## Ge4P7N [R3]
r²SCAN results
calculated density: 4.354 g/cm^3
average nearest-neighbor distance ⟨d_NN⟩: 2.133 angstrom
unit cell dimension a: 8.242 angstrom
cell length c: 10.14 angstrom
avg. NN distance (P): 2.046 angstrom

## ordered Hg₀.₂₅Zn₀.₇₅S [P4̄3m, No. 215], In-on-Hg substitution, 1 out of 4
GGA-PBEsol results
ΔE_sub: 0.3 eV

## MgCdSSe [Pmn21], (100) surface, 4.2 Å film
PET-OMAD-S+D3(BJ) (machine-learned potential) results
E_surf: 0.6 J m-2

## RbSnCl₃ [Amm2, No. 38], (0 1 0) surface, slab thickness = 19.0 Å
GGA-PBEsol results
remark: doubtful: the cells may differ in a second way, such as a distortion that only some of them made, so their differences needn't come from the stated change
E_surf: 0.0 J m-2

## Sc₄SbTe₃ [I4/mmm, No. 139], (1 0 0) surface, slab thickness = 11.6 Å
HSE results
theoretical E_g: 0.0 eV

## Cd₃Zn₃SSe₅ [P3m1, No. 156]
HSE results
theoretical widest DOS gap near the Fermi level E_F: 1.670 eV
theoretical highest occupied to lowest unoccupied eigenvalue gap: 1.670 eV

## CsNa₂Bi [P3̄m1, No. 164], neutral missing Na atom (11-fold site), 32-site supercell
GGA-PBEsol results
near-Fermi-level density of states (DOS, window half-width ≈ 0.4 eV): 0.734 states/eV per atom

## Sr₃Co₂RhIr₃Ge₆ [F222, No. 22]
MS-PBEl results
remark: doubtful: it includes the strain energy of another functional's geometry
ΔE_mix vs. I4̄m2 SrRhIrGe₂ and I4̄m2 SrCoIrGe₂: -1.639 meV/atom

## NbMoS₃Se [Cm, No. 8]
OFR2 results
near-Fermi-level density of states (DOS, window half-width ≈ 0.4 eV): 0.386 states/eV per atom
near-E_F spin polarization: 0.61 %
maximum site-projected spin moment: 0.242 μ_B

## MgInSnBi [P4mm, No. 99], (1 1 0) surface, slab thickness = 12.2 Å
LDA results
remark: doubtful: it includes the strain energy of another functional's geometry
E_surf: 0.5 J m-2

## AuAl [Pnma, No. 62], (1 0 0) surface, slab thickness = 12.4 Å
SevenNet-0 (machine-learned potential) results
E_surf: 0.8 J m-2

## Cs2TlVSe4 [I-42m]
HISS results
theoretical smallest direct gap: 2.920 eV